Hf₃NiRu₂ (P4/mmm, no. 123) by r2SCAN → Hf 5d orbital occupancy per atom 3.0, mean energy of the filled hafnium 5d states measured from the Fermi level -2.95 eV, Ni 3d orbital occupancy per atom 8.7, mean energy of the filled nickel 3d states measured from the Fermi level -2.64 eV, Ru 4d orbital occupancy per atom 7.4, mean energy of the filled ruthenium 4d states measured from the Fermi level -2.93 eV
LaY₄Al₅ (P4/mmm, no. 123) by r2SCAN (remark: metallic, and in good metals electrons carry most of the heat) → PBEsol Wiedemann-Franz electronic thermal conductivity κ_el at 300 K 19 W/m·K, ratio of bulk to shear moduli (K/G) 1.71, v_l 5.07 km s⁻¹, transverse sound velocity 2.90 km s⁻¹, v_m 3.23 km s⁻¹, Debye temperature 332 K, κ_min 0.72 W/m·K
Y₃PtAg₂ (P-3m1, no. 164) by r2SCAN → mean imaginary part of the interband dielectric function from 800 to 2500 nm 35
K₂PtRh₂O₆ (C2/m, no. 12) by r2SCAN → EFG V_zz (K) -3.98 ×10²¹ V/m², η_Q(K) 0.08, magnitude of the K quadrupole coupling constant 5.80 MHz, maximum potassium nuclear quadrupole resonance (NQR) frequency 2.90 MHz, EFG V_zz (Rh) -1.69 ×10²¹ V/m², η_Q(Rh) 0.04
YIrP (P2₁3, no. 198) by r2SCAN → density of states at the Fermi level 0.18 per eV per atom
YScGa₄ (Immm, no. 71) by r2SCAN → EFG V_zz (Y) 0.91 ×10²¹ V/m², η_Q(Y) 0.31, EFG V_zz (Sc) -0.42 ×10²¹ V/m², η_Q(Sc) 0.94, magnitude of the Sc quadrupole coupling constant 2.22 MHz, maximum scandium nuclear quadrupole resonance (NQR) frequency 0.431 MHz
C₁₁H₈O₄ (P-1, no. 2) by r2SCAN+rVV10 shifted to the HSE06 gap → n (λ = 589 nm, E at 34° to a) 1.52, refractive index at 589 nm at 23° to the c axis 1.92, refractive index n at 51° from [010] (λ = 589 nm) 2.32
La₂AgP₂O (C2/m, no. 12) by r2SCAN → C44 43.5 GPa, C55 21.3 GPa, C66 35.5 GPa, C15 -12.2 GPa, C25 5.7 GPa, C35 2.2 GPa
Y₄Co₂Ga₅ (P2/m, no. 10) by r2SCAN → net magnetic moment μ 0.00 μ_B/atom
EuMn4Al8 (I4/mmm) by r2SCAN → Bader volume averaged over Eu sites 18.6 Å3, Bader volume averaged over Mn sites 17.4 Å3, Bader volume averaged over Al sites 14.9 Å3
La2Au6Sn (P-3m1) by r2SCAN → partial DOS of La 5d states at E_F per eV and La atom 0.79, partial DOS of La 4f states at E_F per eV and La atom 0.094, partial DOS of Au 5d states at E_F per eV and Au atom 0.064, partial DOS of Sn 5s states at E_F per eV and Sn atom 0.049, partial DOS of Sn 5p states at E_F per eV and Sn atom 0.44
Cr₂Rh₃Pt₃ (Pmmm, no. 47) by r2SCAN (remark: metallic, and in good metals electrons carry most of the heat) → ratio of bulk to shear moduli (K/G) 1.81, v_l 5.26 km s⁻¹, transverse sound velocity 2.97 km s⁻¹, v_m 3.30 km s⁻¹, Debye temperature 406 K, κ_min 1.1 W/m·K
Sc₄HfN₄ (I4/m, no. 87) by r2SCAN → optical dielectric constant (real part, 633 nm) -3.4, dielectric loss factor ε″ at 633 nm wavelength 8.2
langbeinite-type Tl₂Mg₂Mo₃O₁₂ by HSE06 → calculated E_gap 5.23 eV
RbLiMnCl4 (P21/m) by r2SCAN+U+rVV10 → E_form -1.89 eV per atom
Ca5Mg (P4/mmm) by r2SCAN → optical dielectric constant (real part, 633 nm) -8.7, dielectric loss factor ε″ at 633 nm wavelength 4.1